First-principles data

Crystal & Symmetry & Functional & Remark & Result \\
\hline
LuBrI₂ & P2₁/m & DFT-LDA & - & calculated bandgap energy 2.3 eV \\
Ba₂La₂O₂Se₃ & C2/m & GGA-PBEsol & doubtful & directional harmonic mean hole mass ⟨1/mh*⟩⁻¹ 0.637 m_0 \\